Calculated properties

Formula; Symmetry; Method; Result
CrRu₅; No. 8; r²SCAN; "field gradient Vzz (Cr) -0.76 ×10²¹ V/m²; field gradient's asymmetry (Cr) 0.68; quadrupole coupling size (Cr) 2.75 MHz; highest NQR line (Cr) 1.48 MHz"
Pd₆Au₃Zn; No. 11; r²SCAN; "field gradient Vzz (Zn) 1.05 ×10²¹ V/m²; field gradient's asymmetry (Zn) 0.76; quadrupole coupling size (Zn) 3.11 MHz; highest NQR line (Zn) 0.856 MHz"
EuSn3I8; R-3m; r²SCAN+rVV10; "field gradient Vzz (Eu) -0.68 ×10²¹ V/m²; field gradient's asymmetry (Eu) 0.00; quadrupole coupling size (Eu) 14.8 MHz; highest NQR line (Eu) 4.43 MHz"
KCu₂InF₈; No. 97; r²SCAN+U; "field gradient Vzz (F) 10.8 ×10²¹ V/m²; field gradient's asymmetry (F) 0.40"
AgZn₂WO₆; No. 12; r²SCAN; "field gradient Vzz (W) -42.5 ×10²¹ V/m²; field gradient's asymmetry (W) 0.12"
ScMoAl; Imma; r²SCAN; "field gradient Vzz (Sc) -1.39 ×10²¹ V/m²; field gradient's asymmetry (Sc) 0.22; quadrupole coupling size (Sc) 7.42 MHz; highest NQR line (Sc) 1.58 MHz; field gradient Vzz (Mo) 8.80 ×10²¹ V/m²; field gradient's asymmetry (Mo) 0.26"
La₃Rh₈Pd; No. 166; r²SCAN; "field gradient Vzz (Pd) -12.2 ×10²¹ V/m²; field gradient's asymmetry (Pd) 0.00; quadrupole coupling size (Pd) 195 MHz; highest NQR line (Pd) 58.5 MHz"
Cs₃Na₂I₃Cl₂; No. 139; r²SCAN+rVV10; "field gradient Vzz (Na) 0.71 ×10²¹ V/m²; field gradient's asymmetry (Na) 0.00; quadrupole coupling size (Na) 1.77 MHz; highest NQR line (Na) 0.887 MHz; field gradient Vzz (Cl) -0.69 ×10²¹ V/m²; field gradient's asymmetry (Cl) 0.00"
Ti3MoGa; Cmcm; r²SCAN; "field gradient Vzz (Mo) -3.28 ×10²¹ V/m²; field gradient's asymmetry (Mo) 0.55; quadrupole coupling size (Mo) 1.74 MHz; highest NQR line (Mo) 0.497 MHz; field gradient Vzz (Ga) 0.57 ×10²¹ V/m²; field gradient's asymmetry (Ga) 0.82"
BaRhAs; P213; r²SCAN+rVV10; "field gradient Vzz (Ba) -4.73 ×10²¹ V/m²; field gradient's asymmetry (Ba) 0.00; quadrupole coupling size (Ba) 27.0 MHz; highest NQR line (Ba) 13.5 MHz; field gradient Vzz (Rh) 5.54 ×10²¹ V/m²; field gradient's asymmetry (Rh) 0.00"
YNiPd₂Ga₄; No. 166; r²SCAN; "field gradient Vzz (Y) 1.80 ×10²¹ V/m²; field gradient's asymmetry (Y) 0.00; field gradient Vzz (Pd) -1.27 ×10²¹ V/m²; field gradient's asymmetry (Pd) 0.00; quadrupole coupling size (Pd) 20.3 MHz; highest NQR line (Pd) 6.09 MHz"
CaLaPt4; F-43m; r²SCAN; "field gradient Vzz (Ca) 0.00 ×10²¹ V/m²; field gradient Vzz (La) 0.00 ×10²¹ V/m²"
BiSc₆O₁₂; No. 148; r²SCAN; "field gradient Vzz (Bi) 17.1 ×10²¹ V/m²; field gradient's asymmetry (Bi) 0.00; quadrupole coupling size (Bi) 174 MHz; highest NQR line (Bi) 29.0 MHz; field gradient Vzz (Sc) 3.38 ×10²¹ V/m²; field gradient's asymmetry (Sc) 0.87"
CsAgCeBr6; P-31c; r²SCAN+rVV10; "field gradient Vzz (Br) -9.74 ×10²¹ V/m²; field gradient's asymmetry (Br) 0.14; quadrupole coupling size (Br) 72.7 MHz; highest NQR line (Br) 36.5 MHz"
Na₂PbInBr₅; No. 36; r²SCAN+rVV10; "field gradient Vzz (Pb) -6.02 ×10²¹ V/m²; field gradient's asymmetry (Pb) 0.33; field gradient Vzz (In) 4.49 ×10²¹ V/m²; field gradient's asymmetry (In) 0.73; quadrupole coupling size (In) 83.7 MHz; highest NQR line (In) 13.3 MHz"
HgV2O2F8; P-1; r²SCAN+rVV10; "field gradient Vzz (V) -2.68 ×10²¹ V/m²; field gradient's asymmetry (V) 0.36; quadrupole coupling size (V) 3.37 MHz; highest NQR line (V) 0.713 MHz; field gradient Vzz (O) -1.80 ×10²¹ V/m²; field gradient's asymmetry (O) 0.13"
Ti₂CoAg; No. 123; r²SCAN; "field gradient Vzz (Ti) 1.70 ×10²¹ V/m²; field gradient's asymmetry (Ti) 0.00; quadrupole coupling size (Ti) 10.2 MHz; highest NQR line (Ti) 2.18 MHz; field gradient Vzz (Co) 1.60 ×10²¹ V/m²; field gradient's asymmetry (Co) 0.00"
Ca₂Au₄In₃; No. 64; r²SCAN; "field gradient Vzz (Ca) 1.69 ×10²¹ V/m²; field gradient's asymmetry (Ca) 0.53; quadrupole coupling size (Ca) 1.66 MHz; highest NQR line (Ca) 0.346 MHz"
La₃Ni₃Sb₄; No. 220; r²SCAN; "field gradient Vzz (La) 6.97 ×10²¹ V/m²; field gradient's asymmetry (La) 0.00; quadrupole coupling size (La) 34.7 MHz; highest NQR line (La) 7.44 MHz; field gradient Vzz (Ni) 0.43 ×10²¹ V/m²; field gradient's asymmetry (Ni) 0.00"
Ba₃CuFe₂O₉; No. 12; r²SCAN+U; "field gradient Vzz (Cu) -16.8 ×10²¹ V/m²; field gradient's asymmetry (Cu) 0.00; quadrupole coupling size (Cu) 89.5 MHz; highest NQR line (Cu) 44.7 MHz; field gradient Vzz (Fe) -1.69 ×10²¹ V/m²; field gradient's asymmetry (Fe) 0.03"
Sr₄ZnRe₂O₁₂; No. 166; r²SCAN; "field gradient Vzz (Zn) 0.165 ×10²¹ V/m²; field gradient's asymmetry (Zn) 0.00; quadrupole coupling size (Zn) 0.485 MHz; highest NQR line (Zn) 0.146 MHz; field gradient Vzz (Re) 4.34 ×10²¹ V/m²; field gradient's asymmetry (Re) 0.00"
TaIr₂Cu; No. 139; r²SCAN; "field gradient Vzz (Ta) -9.21 ×10²¹ V/m²; field gradient's asymmetry (Ta) 0.00; quadrupole coupling size (Ta) 706 MHz; highest NQR line (Ta) 151 MHz; field gradient Vzz (Cu) -2.07 ×10²¹ V/m²; field gradient's asymmetry (Cu) 0.00"
Pd₆SnTe; No. 123; r²SCAN; "field gradient Vzz (Sn) -2.43 ×10²¹ V/m²; field gradient's asymmetry (Sn) 0.00; field gradient Vzz (Te) 11.6 ×10²¹ V/m²; field gradient's asymmetry (Te) 0.00"
RbAl₂F₇; No. 10; r²SCAN; "field gradient Vzz (Rb) -6.98 ×10²¹ V/m²; field gradient's asymmetry (Rb) 0.92; quadrupole coupling size (Rb) 22.5 MHz; highest NQR line (Rb) 12.8 MHz; field gradient Vzz (Al) -1.76 ×10²¹ V/m²; field gradient's asymmetry (Al) 0.17"